Simulation summary

## Ge2BiSbS6 (Cm)
PBEsol results
average electron effective mass: 0.27 m_0

## germanium diselenide (I-42d, #122), +2.4% equibiaxial strain in (001)
r2SCAN results
average electron effective mass: 0.72 m_0

## C8H5BrN2O6 (P-1)
rVV10 results
remark: doubtful
average electron effective mass: 9.10 m_0

## C7H4I2O (P21, #4)
r2SCAN+D3(BJ) results
average electron effective mass: 3.82 m_0